tetragonal Ir2Y3Zn [P4/mmm], on the lattice of Y3Ir2Au by PBEsol => ρ_ph(300 K) in the ab plane 16.59 μΩ-cm, e-ph resistivity at 300 K (I ∥ c) 31.19 μΩ-cm, average distance an electron travels between collisions at 300 K 9.933 nm
RuTe2 [Pa-3], at 3 GPa by HSEsol => theoretical smallest valence-to-conduction band gap at the same k-point 0.948 eV
trigonal Br6RbScZn [P312] by HSE06 => formation energy -1.67 eV/atom
Hg2Zn3S5 [R3m], +2% uniaxial strain along [11-20], other dimensions held by PBEsol => softest optical mode frequency at q = 0 (negative if unstable) 23.65 1/cm
rhombohedral Al5As2P2Sb [R3m] by PBEsol => cell volume per atom 23.0 Å³ per atom
monoclinic Ge2In2S7 [C2/m] by HSE06 (remark: doubtful: it relaxed to a cell whose proportions differ from the given one's by over 8%) => cell volume per atom 24.6 Å³ per atom
tetragonal Au2BaCaZn [I-4m2] by LDA+SOC => density of electronic states g(E) within roughly 0.2 eV on either side of the Fermi level 0.595 states/eV per atom
tetragonal AgHfZr4 [P4/mmm] by v2-sregTM => density of electronic states g(E) within roughly 0.2 eV on either side of the Fermi level 1.129 states/eV per atom